Simulation summary

Compound & Symmetry & Theory & Remark & Highest phonon wavenumber at q = 0 (without LO–TO splitting) [cm⁻¹] \\
\hline
Sr$_2$SH$_2$ & I4/mmm, #139 & GGA-PBEsol & without LO-TO splitting & 963 \\